Computed values

Formula  Case  Method  Remark  Initial-state O 1s core-level shift (CLS) from the mean O binding energy in the defect-free film [eV]  O 1s BE shift (initial state only, same atom, defective minus pristine) [eV]
low-density amorphous InGaZnO4 (5.53 g/cm³)  O atom (bonded to 3 Ga; 2.50 Å from the defect) at an O vacancy holding one H (charge +1; as H on metal; the missing O was bonded to 3 Ga and 1 Zn; nearest metals Ga at 2.1 Å, Zn at 2.2 Å, Ga at 2.4 Å, Ga at 2.5 Å and Ga at 3.1 Å)  DFT-r2SCAN  not checked against measurements; a learned potential made the glass; the structure isn't a minimum in HSE06; without the cell's charged background, about 0.2 eV higher per unit of positive charge; with the core hole its sign may differ  0.51  0.35